(100) orthorhombic Al<sub>2</sub>GaPAs<sub>2</sub> surface (Immm, no. 71), film 3.6 angstroms in thickness
functional: vdW-DF-cx
electron affinity: 4.46 eV

(100) tetragonal BiAgSTe surface (P4/nmm, no. 129), film 4.7 angstroms in thickness
functional: LDA
electron affinity: 4.75 eV